Simulation summary

When a surface Ti atom (bonded to 5 N, and to N of the adsorbate; 0.1 Å below the adsorbate-free surface's top heavy atom) beside intact adsorbed Hf(NMe2)4 on clean TiN(100) (surface coverage 0.86 nm⁻²) is calculated with r²SCAN on r²SCAN+rVV10 geometries, the ground-state Bader charge of Ti is 1.76 e and the Bader atomic charge q(Ti) in the core-hole final state, hole charge counted is 1.39 e.